Calculated properties

Within r2SCAN, LaCuSn2 (P4/nmm) is found to have a net magnetic moment μ of 0.00 Bohr magnetons per atom.
Within HSE06, FeOF (Pmn2_1) is found to have a ΔEf of -2.16 eV per atom.